DFT results

r2SCAN+rVV10 run on non-crystalline SiO2 of normal mass density from a bond-switching simulation, one CH4 molecule, at the transition state in the bottleneck of one simulation cell, within a ring of 7 Si and 7 O, centered 2.22 Å from the nearest atom of the unperturbed glass, shortest contact H···O 2.11 Å (remark: the glass is a bond-switching model) finished: harmonic wavenumber of the guest with the glass held still (13th highest mode) = 330 cm-1, harmonic wavenumber of the guest with the glass held still (14th highest mode) = 310 cm-1
r2SCAN+rVV10 run on low-k organosilicate glass (SiCOH) with a 2:3 CH3:Si ratio (Si27C18O45H54 supercell), one triplet O2 molecule, guest at the saddle point, in the migration bottleneck of one glass model, centred 1.84 Å from the nearest atom before gas insertion, tightest contact O to H 2.23 Å (remark: the glass is a bond-switching model; the search can miss sites where the gas takes an electron or reacts) finished: harmonic wavenumber of the guest with the glass held still (highest mode) = 1630 cm-1, harmonic wavenumber of the guest with the glass held still (2nd highest mode) = 210 cm-1, harmonic wavenumber of the guest with the glass held still (3rd highest mode) = 180 cm-1, harmonic wavenumber of the guest with the glass held still (4th highest mode) = 120 cm-1, harmonic wavenumber of the guest with the glass held still (5th highest mode) = 120 cm-1